{"compound": "amorphous InGaZnO4 of low density (5.53 g/cm³)", "system": "O atom (bonded to 3 In at 2.03 to 2.10 Å), defect-free, quenched sample 4", "method": "LAK on r2SCAN geometries", "remark": "such values missed their lab check; a learned potential made the glass", "quadrupole coupling C_Q of ¹⁷O [MHz]": 3.29}